Task: estimate the HSE06 result for Hf2Zr16Zn3N3 (P1) (close pair) (remark: doubtful: it includes the strain energy of another functional's geometry).
Answer: pair interaction energy (negative = attractive) -0.041 eV

Q: What does PBEsol give for the neutral zinc vacancy in cubic TaRhCoZn (F-43m) (supercell size: 32 atoms)?
A: The near-Fermi-level density of states (DOS, window half-width ≈ 0.4 eV) is 0.718 states/eV per atom, the total magnetic moment per cell is 0.000 Bohr magnetons and the largest local spin magnetic moment μ_spin is 0.000 Bohr magnetons.

Q: What does r2SCAN give for tetragonal ordered In0.6Ga0.4Sb(100) surface (I-4m2) (6.7 Å thick layer)?
A: The average nearest-neighbor distance is 2.738 Å, the film thickness (nucleus to nucleus) is 5.188 Å and the minimum distance between any two atoms is 2.655 Å.

Q: What does r2SCAN give for Y2Mn3FeSi4 (P-4m2)?
A: The near-Fermi-level density of states (DOS, window half-width ≈ 0.4 eV) is 0.544 states/eV per atom, the spin polarization ratio near the Fermi energy is -4.88 % and the largest local spin magnetic moment μ_spin is 2.720 Bohr magnetons.